According to HSE06, a (110) slab of Mg4Sr in I4/m, #87 (20.3 Å thick film) has a N(E) within ~0.2 eV of EF of 0.541 states/eV per atom.
At the LDA level, a sheet of InSbTe3 in P2/m (2 layers) (remark: doubtful: the k-mesh, or the interpolation on it, may be too coarse) shows a N(E) within ~0.2 eV of EF of 0.398 states/eV per atom.
At the HSEsol level, Cu2NiPd in R-3m, #166 shows a N(E) within ~0.2 eV of EF of 0.271 states/eV per atom, a spin polarization near EF of -8.08 % and a maximum spin magnetic moment on a single atom of 1.121 μ_B.
At the r2SCAN level, AlAuNb4C2 in P-6m2, #187 shows a N(E) within ~0.2 eV of EF of 0.364 states/eV per atom.
At the HSE06 level, GaAgSc2 in P4/mmm, #123 shows a N(E) within ~0.2 eV of EF of 0.442 states/eV per atom and an average electron speed at the Fermi level of 5.220 10⁵ m/s.
At the HSE06 level, the (0001) surface of TaSn2 in P6222 (9.8 Å film) shows a N(E) within ~0.2 eV of EF of 0.754 states/eV per atom.
According to PBEsol, the (110) surface of Ti2CrAg in P4/mmm (6.4 Å film) has a N(E) within ~0.2 eV of EF of 1.268 states/eV per atom.
At the vdW-DF level, the (110) surface of TiTaMo3 in Fmm2 (10.4 Å film) (remark: doubtful: the average over energy may be far from the value at the Fermi level itself, and can even change the other way) shows a N(E) within ~0.2 eV of EF of 1.006 states/eV per atom.
According to HSE06, a (11-20) slab of ZrHfCS in R3m, #160 (6.7 Å thick film) has a N(E) within ~0.2 eV of EF of 0.308 states/eV per atom.
According to PBEsol, a (100) slab of IrMgGe in P4/nmm, #129 (10.2 Å thick film) has a N(E) within ~0.2 eV of EF of 0.496 states/eV per atom.
At the PBEsol level, SnGa3Pd in P2_1/m, #11 shows a N(E) within ~0.2 eV of EF of 0.335 states/eV per atom, an isotropic shear modulus μ (Hill approximation) of 22.54 GPa, an E_Hill of 62.01 GPa, a Poisson's ratio νH in the Hill approximation of 0.375, a vL (polycrystal) of 3.787 km s⁻¹ and a vt (polycrystal) of 1.692 km s⁻¹.
According to HSE06, SrAg2Al2 in P4/nmm has a N(E) within ~0.2 eV of EF of 0.407 states/eV per atom.